Calculated properties

| compound | space group | system | theory | remark | surface energy [J/m²] |
|---|---|---|---|---|---|
| TiV2C | Cmcm | (010) surface, 8.6 Å film | SevenNet-0 (machine-learned potential) | - | 2.43 |
| WRhPt | Imm2 | (100)-oriented surface, slab thickness = 4.1 Å | hybrid DFT (HSE06) | doubtful: it includes the strain energy of another functional's geometry | 2.76 |
| La$_{2}$Zn$_{6}$Ge$_{3}$ | P-62m | (10-10)-oriented surface, slab thickness = 19.7 Å | hybrid DFT (HSE06) | doubtful: it includes the strain energy of another functional's geometry | 1.12 |
| EuIrSn$_{2}$ | Cmcm | (001)-oriented surface, slab thickness = 7.5 Å | DFT (PBEsol) | - | 1.11 |